{"formula": "BaRhAgGe", "sg": "P4/nmm", "xc": "r2SCAN meta-GGA", "cell volume per atom [Å^3/atom]": 25}
{"formula": "Mg2HfFe9", "sg": "#166", "xc": "r2SCAN meta-GGA", "cell volume per atom [Å^3/atom]": 14}
{"formula": "Y2ScAlO6", "sg": "#14", "xc": "r2SCAN meta-GGA", "cell volume per atom [Å^3/atom]": 11}
{"formula": "Tl3Mg2PaTe6", "sg": "#12", "xc": "r²SCAN+rVV10", "cell volume per atom [Å^3/atom]": 32}